- a-HfO2 on a-SiO2 (model 2), O atom (bonded to 3 Hf at 1.99 to 2.12 Å; 1.2 Å into the amorphous HfO2 from the interface) in a stack: HSE06 hybrid DFT (remark: one small model of the interface) intrinsic-atomic-orbital (IAO) charge of O (ground state) -0.74 e
- monoclinic (P21/c) ZrO2 with Ge on 3.12% of the cation sites, stress-free, one quasi-random Zr31GeO64 cell: r2SCAN+rVV10 (remark: not checked against measurements) mean optical permittivity 4.87
- amorphous MoO3 with 4.1 OH/nm² (model of the native oxide on Mo), reaction O-H* + HfCl4 → O-HfCl3* + HCl at a full inhibitor layer of butanethiol (bound by BuSH + OH* → C4H9S* + H2O; 4.1 per nm²), less one molecule per cell,, in-plane cell area 1.46 nm²: rev-vdW-DF2//r2SCAN+rVV10 (remark: not checked against measurements; one patch of a glass that a learned potential made; the separated products may be too high) reaction energy (from the separated reactants to the separated products) -0.05 eV
- Al-doped Cu(110) (one substitutional dopant, site 2.5 Å below the surface): rev-vdW-DF2 (remark: this method missed its lab check on pure metals) substitution energy (Al taken from solid Al, Cu returned to solid Cu) -0.71 eV, segregation energy (from the like site 3.7 Å deep, negative if this site is favored) -0.04 eV
- the gas-phase reaction In(NMe2)(OiPr)2 → In(NMe2)(OiPr) + OiPr: PBE0-D3(BJ) (remark: not checked against measurements) bond dissociation enthalpy at 298 K 278.0 kJ/mol, reaction entropy at 298 K and 1 bar 194 J/(mol K)
- titanium disilicide (Cmcm), B_i defect: RPBE (remark: not checked against measurements) formation energy relative to that of B's most stable site (extreme Ti-rich limit, where a native defect costs no energy) 2.32 eV, formation energy relative to that of B's most stable site (extreme Si-rich limit, where a native defect costs no energy) 1.23 eV, formation energy relative to that of B's most stable site (chemical potentials midway between their two extremes) 1.78 eV
- OH-containing amorphous SiO2 (OH/Si molar ratio 1/6, cell composition Si36O75H6), reaction Si-O + HF → Si-F + H-O of one molecule with one Si-O bond, scission of a representative 1.61 Å bond, with 4 O around the attacked silicon and 2 Si subtending 156° at the leaving oxygen: r2SCAN on r2SCAN+rVV10 geometries (remark: the same calculation in r2SCAN+rVV10 missed its lab check on reaction energies; the glass is a bond-switching model; the attacked bond doesn't fully break) reaction energy (from the free gas and the empty glass, negative if favourable) 0.12 eV
- gaseous Ti(NMe2)2⁻, doublet, anion of: bis(dimethylamido)titanium: ωB97X-D3(BJ) zero-point energy 4.388 eV
- dissociative electron attachment to gas-phase C2HF5 yielding F⁻ and CHF2CF2, parent molecule: pentafluoroethane: r2SCAN-D4//ωB97X-D3(BJ) (remark: not checked against measurements) thermochemical threshold energy at 0 K 1.94 eV
- TiN(001)/a-ZrO2/TiN(001) MIM structure with 5.2 added oxygen atoms per nm², O atom (bonded to 4 Zr at 2.06 to 2.53 Å; 4.1 Å into the amorphous ZrO2 from the electrode's outer plane) in a stack: PBEsol ΔSCF on r2SCAN geometries (remark: atoms' shifts narrowly missed their lab check; one small model of the interface; the oxide's binding energies are probably too high) core-level O 1s binding energy (from the Fermi level, calibrated to one measured line) 530.34 eV
- reaction Ru(chd)(CO)3* + O* → Ru(CO)3* + cyclo[CH(O)CH2CH2CHCHCH]* on Ru(0001), chd: 1,3-cyclohexadiene: optB88-vdW//rev-vdW-DF2 (remark: this method puts whole depositions too far uphill) reaction energy (each species adsorbed separately) 0.18 eV
- a-InGaZnO (In:Ga:Zn = 1:3:6), Zn atom (bonded to 5 O; 3.06 Å from the defect) at interstitial H (charge -1; as H on metal; nearest metals Ga at 1.6 Å, Ga at 2.3 Å, Zn at 2.6 Å, Zn at 3.1 Å and Zn at 3.3 Å): r2SCAN meta-GGA (remark: not checked against measurements; a learned potential made the glass; usually not the lowest form at this charge; without the cell's charged background, about 0.2 eV higher per unit of positive charge; with the core hole its sign may differ) initial-state Zn 1s binding-energy shift (relative to its element's mean in the defect-free film) -0.51 eV, initial-state Zn 1s binding-energy shift (relative to the same atom without the defect) 0.07 eV
- aqueous reaction with reactants H2O2 and Ge(OH)3(OGeF3) and products GeF3(OOH) and Ge(OH)4, undissociated species, c = 1 mol/L, pure H2O as implicit solvent only: ωB97M-V/C-PCM//B3LYP-D4 (remark: checked against only a few measurements) Gibbs energy of reaction at 25 °C 25.6 kJ/mol
- amorphous indium-zinc oxide (1:1 In:Zn), In atom (bonded to 6 O; 3.48 Å from the defect) at interstitial H (charge -1; as a hydroxyl; nearest metals In at 2.6 Å, In at 2.6 Å, Zn at 2.7 Å, In at 2.7 Å and In at 2.9 Å): r2SCAN meta-GGA (remark: such values missed their lab check, which had only other elements; a learned potential made the glass; it may ionize in a larger cell; metals trap two of the electrons, and in HSE06 such forms are almost never as stable as charge +1) quadrupole coupling C_Q of ¹¹⁵In 176 MHz, field-gradient asymmetry η 0.76
- free pair of neutral iron and niobium atoms, lowest-energy electronic solution found: scalar-relativistic r2SCAN highest occupied orbital energy (0.25 Å apart) -4.50 eV, highest occupied orbital energy (0.3 Å apart) -5.18 eV, highest occupied orbital energy (0.35 Å apart) -6.06 eV, highest occupied orbital energy (0.4 Å apart) -6.05 eV, highest occupied orbital energy (0.45 Å apart) -4.80 eV, highest occupied orbital energy (0.5 Å apart) -3.08 eV
- TiSi2O6 glass, reaction Ti-O + H2O → Ti-OH + H-O of one molecule with one Ti-O bond, reaction at Ti in 4-fold O coordination, cleaving a representative 1.79 Å bond to O that links 1 Si and 1 Ti at an angle of 165°: transition-state theory on r2SCAN+rVV10 (remark: not checked against measurements; a learned potential made the glass; other bonds change too; may be several orders of magnitude too high; the search is unsure in glasses with a metal; the attacked bond doesn't fully break; no tunnelling or back reaction) log10 of the rate constant in s⁻¹ (once the molecule is beside the bond, 25 °C) -8.3